Relaxed structures from a DFT study of the gas-phase protolysis Cu(hfac)(cod) + HCl → Cu(cod)Cl + Hhfac; Hhfac: hexafluoroacetylacetone (enol), cod: 1,5-cyclooctadiene, hfac: hexafluoroacetylacetonate

They can include metastable forms and fragments. Learned potentials proposed many of the starting structures.

A free molecule (8 C, 1 Cl, 1 Cu and 12 H atoms, singlet), relaxed in ωB97X-D3(BJ):
22
pbc="F F F"
Cu -0.879 1.672 -0.311
C 1.488 0.748 -0.457
H 1.97 1.684 -0.761
C 1.296 0.57 0.862
H 1.618 1.385 1.521
C 0.666 -0.625 1.536
H 1.107 -0.737 2.539
H 0.913 -1.549 0.998
C -0.859 -0.49 1.712
H -1.267 -1.436 2.113
H -1.065 0.27 2.485
C -1.658 -0.11 0.486
H -2.671 0.257 0.7
C -1.355 -0.331 -0.834
H -2.148 -0.104 -1.558
C -0.141 -1.057 -1.384
H -0.416 -1.485 -2.36
H 0.098 -1.913 -0.74
C 1.104 -0.169 -1.596
H 0.933 0.466 -2.481
H 1.961 -0.815 -1.858
Cl -0.697 3.766 -0.61

The products' complex (13 C, 1 Cl, 1 Cu, 6 F, 14 H and 2 O atoms, singlet), relaxed in ωB97X-D3(BJ):
37
pbc="F F F"
Cu -0.23 -0.065 0.888
C 2.222 -0.122 0.936
H 2.403 0.797 0.366
C 1.904 0.024 2.239
H 1.817 1.048 2.621
C 1.673 -1.087 3.238
H 2.318 -1.944 3.005
H 1.99 -0.734 4.231
C 0.199 -1.533 3.349
H 0.141 -2.439 3.979
H -0.37 -0.756 3.884
C -0.526 -1.795 2.048
H -1.62 -1.77 2.121
C 0.007 -2.199 0.849
H -0.711 -2.454 0.06
C 1.454 -2.576 0.58
H 1.465 -3.322 -0.23
H 1.868 -3.087 1.459
C 2.368 -1.407 0.151
H 2.157 -1.169 -0.902
H 3.42 -1.744 0.18
O -0.078 0.646 -1.171
C -0.887 0.59 -2.09
C -1.596 1.7 -2.663
H -2.119 1.556 -3.606
C -1.582 2.956 -2.118
O -1.129 3.37 -0.972
C -2.164 4.136 -2.914
F -1.217 5.065 -3.113
F -2.628 3.755 -4.115
F -3.174 4.702 -2.241
C -1.172 -0.814 -2.693
F -2.211 -1.373 -2.041
F -1.483 -0.759 -3.997
F -0.114 -1.622 -2.551
Cl -1.359 1.757 1.48
H -1.037 2.669 -0.246

The reactants' complex (13 C, 1 Cl, 1 Cu, 6 F, 14 H and 2 O atoms, singlet), relaxed in ωB97X-D3(BJ):
37
pbc="F F F"
Cu 0.351 0.464 0.395
C -0.349 -2.001 0.929
H -1.431 -1.888 1.059
C 0.135 -1.928 -0.326
H -0.595 -1.797 -1.133
C 1.577 -2.017 -0.774
H 1.825 -3.068 -1.007
H 1.657 -1.477 -1.73
C 2.643 -1.454 0.191
H 3.57 -1.324 -0.388
H 2.877 -2.183 0.978
C 2.309 -0.115 0.831
H 2.864 0.746 0.442
C 1.594 0.086 1.994
H 1.654 1.088 2.438
C 0.926 -0.946 2.877
H 0.059 -0.458 3.351
H 1.613 -1.206 3.703
C 0.456 -2.241 2.185
H 1.311 -2.892 1.965
H -0.17 -2.796 2.901
O 0.079 1.081 -1.505
C -1.019 1.546 -1.916
C -2.179 1.816 -1.19
H -3.039 2.218 -1.72
C -2.281 1.621 0.206
O -1.428 1.173 0.997
C -3.619 1.991 0.897
F -4.531 2.495 0.049
F -3.407 2.901 1.86
F -4.152 0.896 1.467
C -1.023 1.823 -3.438
F -0.027 2.667 -3.755
F -2.172 2.355 -3.879
F -0.818 0.673 -4.106
Cl 3.003 1.033 -2.575
H 1.74 1.119 -2.271
